{"formula": "reaction Ti(N(CH3)2)4(g) + 2 SiCl4(g) + 2 H2(g) → TiSi2(s) + 4 CH3NCH2(g) + 8 HCl(g)", "xc": "RPBE//rev-vdW-DF2", "remark": "this method missed its lab check, putting depositions too far uphill", "electronic contribution to the reaction energy [eV]": 9.48, "reaction Gibbs energy at 200 °C with all gaseous species at partial pressures of 1 bar [eV]": 3.84, "reaction Gibbs energy at 300 °C with all gaseous species at partial pressures of 1 bar [eV]": 2.81, "reaction Gibbs energy at 400 °C with all gaseous species at partial pressures of 1 bar [eV]": 1.77}
{"formula": "reaction Ir(CH2CHCH2)3(g) + 21/2 H2(g) → Ir(s) + 9 CH4(g)", "xc": "RPBE//rev-vdW-DF2", "remark": "this method missed its lab check, putting depositions too far uphill", "electronic contribution to the reaction energy [eV]": -11.75, "reaction Gibbs energy at 200 °C with all gaseous species at partial pressures of 1 bar [eV]": -9.30, "reaction Gibbs energy at 300 °C with all gaseous species at partial pressures of 1 bar [eV]": -9.10, "reaction Gibbs energy at 400 °C with all gaseous species at partial pressures of 1 bar [eV]": -8.86}
{"formula": "reaction Rh(cod)Cp(g) + 13 O2(g) → Rh(s) + 13 CO2(g) + 17/2 H2(g)", "case": "cod: 1,5-cyclooctadiene", "xc": "rev-vdW-DF2", "remark": "this method missed its lab check, putting depositions too far uphill", "electronic contribution to the reaction energy [eV]": -51.21, "reaction Gibbs energy at 200 °C with all gaseous species at partial pressures of 1 bar [eV]": -56.59, "reaction Gibbs energy at 300 °C with all gaseous species at partial pressures of 1 bar [eV]": -57.46, "reaction Gibbs energy at 400 °C with all gaseous species at partial pressures of 1 bar [eV]": -58.37}
{"formula": "reaction Pt(acac)2(g) + SiH3CH3(g) → PtSi(s) + 2 CH3C(O)CHCCH2(g) + HCHO(g) + 2 H2(g) + H2O(g)", "case": "acac: acetylacetonate", "xc": "r²SCAN+rVV10//rev-vdW-DF2", "remark": "this method missed its lab check, putting depositions too far uphill", "electronic contribution to the reaction energy [eV]": 3.29, "reaction Gibbs energy at 200 °C with all gaseous species at partial pressures of 1 bar [eV]": -0.20, "reaction Gibbs energy at 300 °C with all gaseous species at partial pressures of 1 bar [eV]": -0.83, "reaction Gibbs energy at 400 °C with all gaseous species at partial pressures of 1 bar [eV]": -1.46}